{"formula": "amorphous Ga0.9In0.1O1.5 on 4H-SiC", "xc": "r²SCAN with hybrid band edges", "remark": "a learned potential made the glass; this method failed a lab check: barrier for electrons", "electron barrier [eV]": -1.228}
{"formula": "hexagonal LaGa2(10-12) deposited on hexagonal NbN(10-10)", "xc": "r²SCAN+rVV10", "work of separation [J/m²]": 1.83, "shortest distance across [Å]": 2.39, "contact potential [eV]": -3.00}
{"formula": "C2/m Ni3Sn4(001) on R-3m CuAlO2(01-12)", "xc": "r²SCAN+rVV10 with HSE06 band edges", "remark": "this method failed a lab check: a barrier's change between two metals on one substrate", "electron barrier [eV]": 1.21, "hole barrier [eV]": 2.29}
{"formula": "Cu3Au(111) on BeO(11−20) (wurtzite structure)", "xc": "r²SCAN+rVV10", "remark": "this method failed a lab check: a work of adhesion's change between two substrates", "work of separation [J/m²]": 0.57, "work of adhesion (at most twice the metal's surface energy) [J/m²]": 0.57, "contact angle [degrees]": 130}
{"formula": "InAs/AlAsSb (Sb content 50%), pseudomorphic on In0.6875Ga0.3125As(110)", "xc": "HSE06 + spin-orbit coupling", "electron barrier from the first layer into the second [eV]": 1.048, "hole barrier from the first layer into the second [eV]": 0.154, "calculated first layer's gap [eV]": 0.370, "calculated second layer's gap [eV]": 1.573}
{"formula": "Si(111)/NiSi2(111) heterointerface of type B with C atoms occupying Si sites", "case": "sheet concentration of 0.49×10¹⁴ atoms/cm²", "xc": "r2SCAN", "remark": "another sort of site lies lower; an idealized interface; this method failed its lab check", "segregation energy (from the interior of Si) [eV]": -0.01, "segregation energy (from the interior of NiSi2) [eV]": -2.43, "shift of the electron barrier (doped less clean) [eV]": 0.00}
{"formula": "Cmcm CaTi2O4(001) on Pm-3n W(110)", "xc": "r²SCAN+rVV10", "work of separation [J/m²]": 2.95, "shortest distance across [Å]": 2.02, "contact potential [eV]": -1.95}
{"formula": "amorphous La0.6Ga0.4O1.5 on monolayer WS2", "xc": "r2SCAN", "remark": "a learned potential made the glass; this method failed its lab check", "insulator density [g/cm³]": 5.566, "insulator's optical permittivity": 3.756}
{"formula": "orthorhombic PdS2(001)/cubic BaSnO3(110) interface", "xc": "r²SCAN+rVV10 with HSE06 band edges", "valence offset (film less substrate) [eV]": 2.51, "conduction offset (film less substrate) [eV]": 0.83}
{"formula": "Re3Ti gate on a-ZrO2", "xc": "r²SCAN with HSE06 band edges", "remark": "a learned potential made the glass; doubtful", "hole barrier [eV]": 3.879}
{"formula": "NiSi in contact with GaAs(110)", "xc": "r2SCAN", "interface energy [J/m²]": 1.26}
{"formula": "4H-SiC covered by a-Dy0.7Hf0.3O1.65", "xc": "r²SCAN with hybrid band edges", "remark": "a learned potential made the glass; 4f levels left out", "hole barrier [eV]": 2.67}
{"formula": "orthorhombic Ru2Si(001) deposited on hexagonal Si3N4(10-10)", "xc": "r²SCAN+rVV10", "remark": "this method failed a lab check: work of separation", "work of separation [J/m²]": 2.54}
{"formula": "trigonal IrGe4(0001) on a trigonal Hf2N2S(0001) substrate", "xc": "r²SCAN+rVV10 with HSE06 band edges", "remark": "this method failed a lab check: a barrier's change between two metals on one substrate", "electron barrier [eV]": -0.10, "hole barrier [eV]": 1.85}
{"formula": "CuZn(110)/rhombohedral oxyfluoride-structured YOF(0001) stack", "xc": "r²SCAN+rVV10 with HSE06 band edges", "electron barrier [eV]": 3.32}
{"formula": "cubic YSe(100) on a tetragonal BaWO4(001) substrate", "xc": "r²SCAN+rVV10 with HSE06 band edges", "remark": "this method failed a lab check: a barrier's change between two metals on one substrate", "electron barrier [eV]": 0.58, "hole barrier [eV]": 5.64}
{"formula": "cubic YPd3(100) on a tetragonal MgF2(100) substrate", "xc": "r²SCAN+rVV10 with HSE06 band edges", "remark": "this method failed a lab check: a barrier's change between two metals on one substrate", "electron barrier [eV]": 1.89, "hole barrier [eV]": 7.74}
{"formula": "Mn substituting for Al, Ga or In at the In0.5Al0.5P/In0.5Ga0.5P(001) interface", "case": "sheet concentration of 1.55×10¹⁴ atoms/cm²", "xc": "r2SCAN", "energy relative to the main interface site (in place of In, in the interior of In0.5Ga0.5P) [eV]": 0.10, "energy relative to the main interface site (in place of Ga, in the interior of In0.5Ga0.5P) [eV]": -0.02, "energy relative to the main interface site (in place of Ga, in the eighth atomic layer of In0.5Ga0.5P) [eV]": -0.01, "energy relative to the main interface site (in place of In, in the fourth atomic layer of In0.5Ga0.5P) [eV]": 0.11, "energy relative to the main interface site (in place of Ga, in the fourth atomic layer of In0.5Ga0.5P) [eV]": 0.00, "energy relative to the main interface site (in place of Ga, in the second atomic layer of In0.5Ga0.5P) [eV]": 0.02}
{"formula": "Cmcm Zr3AlN(001) on R-3m RbLuO2(0001)", "xc": "r²SCAN+rVV10 with HSE06 band edges", "remark": "this method failed a lab check: a barrier's change between two metals on one substrate", "electron barrier [eV]": 4.41, "hole barrier [eV]": 0.75}
{"formula": "tetragonal YSi2(001) deposited on tetragonal ZrO2(001)", "xc": "r²SCAN+rVV10", "shortest distance across [Å]": 1.77, "interface dipole [eV]": 0.31}
{"formula": "hexagonal SrIn2P2(0001) deposited on trigonal SrMg2N2(0001)", "xc": "r²SCAN+rVV10", "work of separation [J/m²]": 1.10, "shortest distance across [Å]": 2.20, "interface dipole [eV]": 1.63}
{"formula": "perovskite LaLuO3(100) deposited on cubic FeCo(110)", "xc": "r²SCAN+rVV10", "remark": "this method missed its lab check", "static permittivity of the film's bulk crystal along the normal": 25.0, "electronic permittivity of the film's bulk crystal along the normal": 4.44}
{"formula": "L12 CuAu3(100) deposited on monoclinic TiO(20-1)", "xc": "r²SCAN+rVV10", "work of separation [J/m²]": 2.53, "shortest distance across [Å]": 2.48, "contact potential [eV]": 2.14}
{"formula": "P6/mmm VB2(10-12) on Fm-3m TiN(100)", "xc": "r²SCAN+rVV10", "work of separation [J/m²]": 3.49, "shortest distance across [Å]": 1.97, "contact potential [eV]": 1.05}